Simulation summary

Crystal	System	Theory	Remark	d_min(Hf–O) [Å]	Maximum Hf–O bond length [Å]	d(Hf–H) [Å]
clean (001) face of HfO2 in the monoclinic phase	surface Hf atom (bonded to 6 O and H; 1.2 Å below the adsorbate-free surface's top heavy atom) beside intact adsorbed SiH4, coverage = 0.95/nm2	r2SCAN+rVV10	the surface is metastable, as it has a lower form; at best metastable, as a reacted form is lower; a bond of the surface opens	1.99	2.30	2.20